According to PET-OMat-S (machine-learned potential), Mo3RuIrPt (space group Amm2) (-1.2% uniaxial strain along [001]) has a volume of 15.0 Å³ per atom. At the DFT (PBEsol) level, In$_{2}$AlPAs$_{2}$ (space group Pm, No. 6) (ε_[001] = -1%, uniaxial) shows a computed smallest direct gap of 0.470 eV. At the PET-OMAD-S+D3(BJ) (machine-learned potential) level, Zn$_{4}$P$_{6}$N$_{12}$S (space group I$\bar{4}$3m, No. 217) (ε_[111] = -4.5%, uniaxial) shows a volume of 11.4 Å³ per atom. At the M06-SX level, CrMoB$_{2}$ (space group Amm2, No. 38) shows a density of states within about 0.2 eV of the Fermi level of 0.302 states/eV per atom and a mean Fermi velocity of 7.272 10⁵ m/s. According to GAM, NiPdIn2 (space group Pmm2) (+1% biaxial strain in the (001) plane, other dimensions held) has a density of states within about 0.4 eV of the Fermi level of 0.455 states/eV per atom, an energy relative to the unstrained cell of 2.334 meV/atom and a mean in-plane stress, positive in tension of 2.357 GPa. At the DFT-LDA level, Ni$_{4}$Au$_{3}$ (space group I4/mmm, No. 139) (spin-restricted) (remark: doubtful: it includes the strain energy of another functional's geometry) shows an energy relative to the ferromagnetic start of 3.57 meV per Ni atom. At the r2SCAN0 level, YInPbCl$_{6}$ (space group P312, No. 149) shows a computed band gap of 5.63 eV. At the PBEsol+D3(BJ) level, LaCuAuGe$_{2}$ (space group I$\bar{4}$m2, No. 119) shows a formation energy of -0.65 eV per atom. At the DFT (PBEsol) level, Sc$_{4}$Pt$_{3}$Zn (space group P4/mmm, No. 123) shows a volume of 17.4 Å³ per atom. According to HSE06 hybrid DFT, K$_{2}$SrTa$_{2}$O$_{7}$ (space group I4/mmm, No. 139) has a computed smallest direct gap of 4.131 eV and a hole mass (harmonic mean over directions) of 1.901 m_e. At the DFT (PBEsol) level, H4MnNBr3 (space group P63) (remark: not the ground state; doubtful) shows a mean electron effective mass of 1.82 electron masses. At the r2SCAN meta-GGA level, MgZnO$_{2}$ (space group R3m, No. 160) shows a static dielectric constant of 7.1.